Task: estimate the PET-OMAD-S (machine-learned potential) result for monoclinic ZnPb$_{2}$S$_{2}$Se (C2).
Answer: lowest zone-centre optic mode frequency (negative when imaginary) 44.43 cm-1

Task: estimate the MACE-MPA-0 (machine-learned potential) result for tetragonal Cu$_{2}$ScIn$_{5}$P$_{4}$S$_{4}$ (I$\bar{4}$2m).
Answer: lowest zone-centre optic mode frequency (negative when imaginary) 50.36 cm-1